DFT results

Within r²SCAN, Pt2Zn (space group Pnma) is found to have an Im ε_inter at ħω = 0.5 eV of 86, an Im ε_inter at ħω = 0.75 eV of 63, an Im ε_inter at ħω = 1 eV of 53, an Im ε_inter at ħω = 1.25 eV of 52, an Im ε_inter at ħω = 1.5 eV of 45 and an Im ε_inter at ħω = 2 eV of 27. Nb6RuZn (space group Pm-3) was studied in r²SCAN, where its Im ε_inter at ħω = 0.5 eV equals 123, its Im ε_inter at ħω = 0.75 eV equals 76, its Im ε_inter at ħω = 1 eV equals 67, its Im ε_inter at ħω = 1.25 eV equals 64, its Im ε_inter at ħω = 1.5 eV equals 55 and its Im ε_inter at ħω = 2 eV equals 33. Ca2Rh3AlSi4 (space group P-4m2) was studied in r²SCAN, where its Im ε_inter at ħω = 0.5 eV equals 94, its Im ε_inter at ħω = 0.75 eV equals 53, its Im ε_inter at ħω = 1 eV equals 40, its Im ε_inter at ħω = 1.25 eV equals 25, its Im ε_inter at ħω = 1.5 eV equals 17 and its Im ε_inter at ħω = 2 eV equals 9.0. Within r²SCAN, YPt2Ga (space group P63/mmc) is found to have an Im ε_inter at ħω = 0.5 eV of 84, an Im ε_inter at ħω = 0.75 eV of 49, an Im ε_inter at ħω = 1 eV of 32, an Im ε_inter at ħω = 1.25 eV of 23, an Im ε_inter at ħω = 1.5 eV of 19 and an Im ε_inter at ħω = 2 eV of 11. WFe4Pd (space group F-43m) was studied in r²SCAN, where its Im ε_inter at ħω = 0.5 eV equals 46, its Im ε_inter at ħω = 0.75 eV equals 73, its Im ε_inter at ħω = 1 eV equals 59, its Im ε_inter at ħω = 1.25 eV equals 46, its Im ε_inter at ħω = 1.5 eV equals 34 and its Im ε_inter at ħω = 2 eV equals 27. Ir5In2Sn5 (space group I4mm) was studied in r²SCAN, where its Im ε_inter at ħω = 3 eV equals 14 and its Im ε_inter at ħω = 5 eV equals 13. Y3Zr2Zn3 (space group Immm) was studied in r²SCAN, where its Im ε_inter at ħω = 0.5 eV equals 67, its Im ε_inter at ħω = 0.75 eV equals 37, its Im ε_inter at ħω = 1 eV equals 29, its Im ε_inter at ħω = 1.25 eV equals 23, its Im ε_inter at ħω = 1.5 eV equals 21 and its Im ε_inter at ħω = 2 eV equals 21. Within r²SCAN, Zn2Ga2Bi (space group I4/mmm) is found to have an Im ε_inter at ħω = 0.5 eV of 90, an Im ε_inter at ħω = 0.75 eV of 84, an Im ε_inter at ħω = 1 eV of 76, an Im ε_inter at ħω = 1.25 eV of 68, an Im ε_inter at ħω = 1.5 eV of 63 and an Im ε_inter at ħω = 2 eV of 33.